Calculated properties

gas-phase protolysis Ni(tmeda)Cl2 + CH3CH(CH3)OH → Ni(CH3CH(CH3)O)(tmeda)Cl + HCl, tmeda: tetramethylethylenediamine
functional: ωB97X-D3(BJ)
r(Ni–O) for the bond formed in the first product: 1.87 Å
Ni-O Mayer BO (bond formed, product 1): 0.73
net atomic charge of Ni in the first product by Hirshfeld partitioning: 0.30 e
new H–Cl bond length in the second product: 1.28 Å
Mayer bond order of the new H-Cl bond in the second product: 0.99